DFT results

hybrid DFT (HSE06) predicts that substitutional cadmium in Si-I (charge 0, spin 1, about C3v symmetry, nucleus: Si with 3 Si at 2.33 Å and 1 Cd at 2.47 Å, 4.18 Å from the atom with the most spin) (remark: the ground state is unsure; rough, as it's sensitive to the k-mesh; the isotropic part lacks core polarization) has an eigenvalue of A(²⁹Si) closest to zero of 10.3 MHz, a ²⁹Si A-tensor principal component of second-largest magnitude of 10.3 MHz and a ²⁹Si principal hyperfine coupling constant of largest magnitude of 12.8 MHz.

hybrid DFT (HSE06) predicts that B on Si's site next to P on Si's site in β-Si3N4 (space group P63/m) (charge -1, spin 1/2, about C1 symmetry, nucleus: Si with 4 N at 1.75 to 1.79 Å, 2.52 Å from the atom with the most spin) (remark: this charge is never the stable one; the isotropic part lacks core polarization) has an eigenvalue of A(²⁹Si) closest to zero of 7.74 MHz, a ²⁹Si A-tensor principal component of second-largest magnitude of 8.01 MHz and a ²⁹Si principal hyperfine coupling constant of largest magnitude of -23.8 MHz.

hybrid DFT (HSE06) predicts that a cobalt-on-silicon substitution in 4H-SiC (4H polytype, charge -1, spin 2, on the hexagonal site of Si, about Cs symmetry, nucleus: Si with 4 C at 1.85 to 1.90 Å, 3.07 Å from the atom with the most spin, mean of 3 alike) (remark: the ground state is unsure; the isotropic part lacks core polarization) has an eigenvalue of A(²⁹Si) closest to zero of -3.93 MHz, a ²⁹Si A-tensor principal component of second-largest magnitude of -4.29 MHz and a ²⁹Si principal hyperfine coupling constant of largest magnitude of -6.26 MHz.